DFT results

crystal & space group & system & functional & average volume per atom [Å3/atom] \\
\hline
ZnAlSbTe & R3m & +1% uniaxial strain along [1-100] & PET-OMat-S (machine-learned potential) & 30.1 \\
ordered Ga$_{0.25}$Al$_{0.75}$Sb & #160 & - & r²SCAN & 29.3 \\
BaPtS & #194 & - & r²SCAN & 23.7 \\
PtAg$_{3}$ & #221 & +2% uniaxial strain along [111] & AM05 & 16.2 \\